DFT results

| Formula | Case | Functional | Remark | Result |
|---|---|---|---|---|
| process RuFCl(g) + e⁻ → RuF(g) + Cl⁺(g) + 2e⁻ | - | PBE0-D3(BJ)//ωB97X-D3(BJ) | not checked against measurements | thermochemical reaction threshold ΔE(0 K) 17.28 eV |
| oxygen vacancy in TiN(001)/monoclinic ZrO2(010)/TiN(001) capacitor stack with 5.5 nm⁻² of additional oxygen | 7.1 Å from the electrode's outer plane at interface 2, in the monoclinic ZrO2, at a site bonded to 4 Zr, 9.2×10¹³ per cm² | r2SCAN | one site in one model; another charge is nearly as low | charge state q(E_F = E_F,electrode) 1 e; Bader charge transfer from defect to electrode, in electrons gained by the electrode 0.36; shortest distance across the vacancy, Zr-Zr 3.59 Å |
| cyclo[CCCCHCH]* → CCHCHCC* on Al-terminated RuAl(100) | - | harmonic transition-state theory on optB88-vdW//rev-vdW-DF2 | the same calculation in rev-vdW-DF2 missed its lab check on barriers | log10 k_f(200 °C) in s⁻¹ -3.3; log10 k_f(300 °C) in s⁻¹ -0.4; log10 k_f(400 °C) in s⁻¹ 1.7; common logarithm of the rate constant of the back reaction in s⁻¹ at 300 °C 3.9 |
| amorphous indium gallium oxide with an atomic In:Ga ratio of 2:1 | In atom (neighbours O at 2.06, 2.08, 2.15, 2.21, 2.25 and 2.57 Å; nearest metal In at 3.11 Å; 5.37 Å from the defect) at an O vacancy (charge +1; the missing O was bonded to 3 In and 1 Ga; nearest metals In at 1.9 Å, In at 2.1 Å, Ga at 2.2 Å, In at 2.7 Å and Ga at 3.3 Å) | r2SCAN | not checked against measurements; a learned potential made the glass; this method's Ga and In couplings were 30 to 70% too small in two measured radicals; the isotropic part lacks core polarization; this form is never the stable one in HSE06 | isotropic ¹¹⁵In HFCC 54.3 MHz; ¹¹⁵In hyperfine interaction along the principal axis of weakest coupling 52.2 MHz; ¹¹⁵In A-tensor principal value (middle by absolute value) 52.5 MHz; ¹¹⁵In hyperfine coupling tensor principal component (largest in magnitude) 58.1 MHz |
| InP | Li_i, charge +1, no free-carrier scattering, 1e20 defects/cm³ | PBEsol (partly with r²SCAN force constants) + T-matrix and Boltzmann transport | the same calculation in r2SCAN missed its lab check on dopants that give free carriers; the defect's scattering is probably a little low | 200 K lattice thermal conductivity 53.1 W m-1 K-1; 400 K lattice thermal conductivity 25.2 W m-1 K-1; 600 K lattice thermal conductivity 15.4 W m-1 K-1 |
| *CH2C(O)CHNCH → *CH2C(O)CHNC + *H over Cu(111) | - | rev-vdW-DF2 | - | d(C–H) at the transition state for the bond being cleaved 1.60 Å; rigid-slab imaginary frequency at the first-order saddle point, given as a positive number 942 cm-1; net charge on the adsorbate at the saddle point (Bader partitioning) -1.13 e; ΔZPE‡ (forward) -0.18 eV |
| interstitial Al in amorphous Ga2O3 | Fermi level at mid-gap | DD-PBE0 on r²SCAN geometries | not checked against measurements; a learned potential made the glass | most stable charge state 3 e |
| gas-phase dissociation Ir(Me-amd)(CO) → Ir(Me-amd) + CO | Me-amd: N,N'-dimethylacetamidinato | ωB97M-V//ωB97X-D3(BJ) | not checked against measurements; far from the other functionals | energy required to break the bond at T = 0 K 3.00 eV |